First-principles data

Task: estimate the r²SCAN result for the Ag2GeMgS4(110) surface in I-4 (a half-occupied layer of AgMg termination above S).
Answer: surface formation energy 0.60 J m⁻²

Q: What does r2SCAN with HSE06 band edges give for V_W in AlO4W in C2/m (at the chemical potential limit most favorable to the defect) (remark: further charges may be stable)?
A: The defect formation energy of the +2 charge state for EF at the valence band edge is 2.55 eV, the defect formation energy of the +1 charge state for EF at the valence band edge is 4.03 eV, the defect formation energy of the 0 charge state for EF at the valence band edge is 5.58 eV, the defect formation energy of the -1 charge state for EF at the valence band edge is 7.02 eV and the defect formation energy of the -2 charge state for EF at the valence band edge is 8.35 eV.

Task: estimate the HSE result for Au_Sc in Au3O6Sc in P-1.
Answer: donor level (1+/0) above Ev 0.71 eV, donor level (1+/0) below Ec 1.82 eV, acceptor level (0/1−) above Ev 1.63 eV, acceptor level (0/1−) below Ec 0.91 eV, double acceptor level (1−/2−) above Ev 2.12 eV and double acceptor level (1−/2−) below Ec 0.42 eV

Q: What does r2SCAN with HSE06 band edges give for Pd_i in La2O5Pd2 in P4_2/m (remark: further charges may be stable)?
A: The double donor level (2+/1+) above Ev is 1.17 eV, the double donor level (2+/1+) below Ec is 1.71 eV, the donor level (1+/0) above Ev is 1.75 eV and the donor level (1+/0) below Ec is 1.12 eV.

Q: What does HSE give for the (100) surface of MgCd2Se2S in Cmc21 (ending in CdSe over MgS, from the bulk band edges)?
A: The ionization potential is 6.78 eV.

Q: What does HSE give for the N_O–Sn_Ga center in GaInO4Zn in P2/m (alloy with ordered site occupancy)?
A: The donor level (1+/0) above Ev is 1.30 eV and the donor level (1+/0) below Ec is 1.68 eV.

Task: estimate the r²SCAN result for the O12WY6(21-34) surface in R-3 (2 O termination above Y6WO8).
Answer: O surface-atom displacement along the outward normal, referenced to the slab center -0.02 Å

Task: estimate the HSE result for Ge on P's site in CaIr2P2 in P3221.
Answer: acceptor level (0/1−) above Ev 0.00 eV and acceptor level (0/1−) below Ec 0.72 eV